Simulation summary

crystal; space group; case; method; remark; result
HfO₂ (100) surface; P4₂/nmc, no. 137; tetragonal structure, 17.9 Å slab, relaxed in the 1×1 cell, cut between atomic planes 1.79 Å apart, with Hf and O outermost on both sides; DFT-r2SCAN; "may depend on the slab's thickness; may be a surface state"; E_vac − E_HOMO 5.81 eV
α-quartz SiO₂; P3₂21, no. 154; substitutional Hf impurity at the Si site neighboring a Li interstitial defect (Hf_Si–Liᵢ), charge 0, spin 1/2, about C2 symmetry, nucleus: Hf with 4 O at 1.94 to 2.05 Å, part of the defect and with the most spin; DFT-HSE06; "hardly checked against measurements for such a metal; this charge is never the stable one; the orbital term is left out, and may be large; the isotropic part lacks core polarization"; "¹⁷⁷Hf isotropic hyperfine parameter a_iso 704 MHz; ¹⁷⁷Hf dipolar HFC A_dip (A∥ = A_iso + 2A_dip) 7.25 MHz"
CdSe; P6₃mc, no. 186; He_i at the I2 fault lying in the (0001) plane, charge 0; r2SCAN (VASP); -; "helium Bader net charge at the most energetically favourable site within the fault -0.1 e; closest helium–cadmium contact at the energetically preferred site inside the fault 2.722 Å; Q_Bader(He), far from the fault 0.0 e; distance from He to its nearest Cd neighbor in the bulk-like region far from the fault 2.832 Å; relaxation volume far from the fault 2.3 Å3"
an O vacancy with added N near the interface of Al2SiO5 on GaN(0001); -; 0.8 Å into the amorphous Al2SiO5 from interface 1, the Ga face, (0001), of GaN against Al2SiO5; DFT-HSE06; "one site in one model; a lower structure may be missing; not checked against measurements"; "passivation energy referenced to molecular N₂ (negative = exothermic, E_F at mid-gap of GaN) 1.85 eV; passivation reaction energy (negative if exothermic) from NH₃, releasing 3/2 H₂, Fermi level at mid-gap of GaN 2.96 eV"
wurtzite AlN; P63mc; Ir on Al's site, net spin 2 μB at charge -2 and 1 μB at charge -3, in a metastable form at charge -3; r2SCAN + one-dimensional multiphonon theory with HSE06 coupling; "depends on where the coupling is taken; such values missed their lab check badly, and real capture can be far faster"; direct nonradiative multiphonon electron capture cross section at room temperature, initial charge state -2 1.3e-19 cm²
corundum (Al₂O₃); -; substitutional Ca impurity at the Al site neighboring a substitutional F impurity at the O site (Ca_Al–F_O), charge -1, spin 1/2, about C1 symmetry, nucleus: F with 1 Al at 1.72 Å and 1 Ca at 2.09 Å, part of the defect, 2.66 Å from the atom with the most spin; DD-PBE0 on HSE06 geometries; this charge is never the stable one; "¹⁹F isotropic hfc constant 984 MHz; ¹⁹F axial hyperfine parameter (A∥ − a_iso)/2 124 MHz; spin density integrated over the atom's Voronoi cell 0.136 electrons"
reaction Ir(cod)Cp(g) + 1/2 CH3OH(g) → Ir(s) + cod(g) + CpH(g) + 1/2 HCHO(g); -; cod: 1,5-cyclooctadiene; r2SCAN+rVV10//rev-vdW-DF2; this method missed its lab check, putting depositions too far uphill; "electronic contribution to the reaction energy 0.59 eV; ΔG at 200 °C with each gas at 1 bar -0.42 eV; ΔG at 300 °C with each gas at 1 bar -0.61 eV; ΔG at 400 °C with each gas at 1 bar -0.80 eV"
C dangling bond (backed by three C, a C on a Si site of the top layer) with added S near the interface of SiO2 on the polar faces of 4H-SiC (model 4); -; 1.1 Å into the 4H-SiC from interface 1, the Si face, (0001), of 4H-SiC against SiO2; DFT-r2SCAN; "one site in one model; the site was built around H, so may be tight; a lower structure may be missing; a nearby site is lower; a lower state of another sort isn't counted; its depth differs with its charge; not checked against measurements"; binding energy with respect to atomic S (positive = exothermic binding), q = +1 → +1 1.02 eV
amorphous Al2O3 on β-Ga2O3(-201); -; "O atom (bonded to 4 Ga at 1.93 to 2.07 Å; 4.6 Å from the defect's centre; 1.6 Å into the β-Ga2O3 from the interface) at an O vacancy (charge +2; 6.0 Å into the β-Ga2O3 from the interface) in a stack"; DFT-HSE06; "one small model of the interface; the glass has partly ordered"; ground-state IAO charge of O -0.75 e
amorphous 3:1:1 indium-gallium-zinc oxide; -; "In atom (bonded to 6 O; 3.11 Å from the defect) at interstitial H (charge -1; as a hydroxyl; nearest metals Ga at 2.4 Å, In at 2.5 Å, In at 2.6 Å, Ga at 2.9 Å and In at 3.1 Å)"; DFT-r2SCAN; "such values missed their lab check, which had only other elements; a learned potential made the glass; it may ionize in a larger cell; metals trap two of the electrons, and in HSE06 such forms are almost never as stable as charge +1; includes a lasting rearrangement of the glass"; "QCC C_Q for In-115 109 MHz; η_Q 0.39"
isolated Sn atom on the clean (101̄0) surface of wurtzite-phase ZnO; -; -; transition-state theory on HSE06//r2SCAN+rVV10 with r2SCAN+rVV10's prefactor; "the same calculation in r2SCAN+rVV10 missed its lab check on barriers; the adatom is metastable, as it's lower once it enters or rearranges the surface; assumes that the spin changes freely along the path; the prefactor is assumed, and may be tenfold off"; "site-to-site jump frequency per path along the easiest direction at 25 °C 860000 s⁻¹; site-to-site jump frequency per path along the easiest direction at 100 °C 2.4e+07 s⁻¹; site-to-site jump frequency per path along the easiest direction at 250 °C 1e+09 s⁻¹; site-to-site jump frequency per path along the easiest direction at 400 °C 8.4e+09 s⁻¹"
product complex of the gas-phase reaction Hf(MeCp)2(CH3)2 + SiH(NH2)3 → HfH(MeCp)(CH3)2 + Si(NH2)3(cyclo[C(CH3)CHCHCHCH]); -; "singlet; second reactant: a molecular model of a hydride on nitride; surface modeled: silicon nitride"; ωB97X-D3(BJ); -; "Mayer bond order of the longer additional Hf-N bond between the two reactants 0.34; net Hirshfeld charge on the first reactant moiety -0.18 e"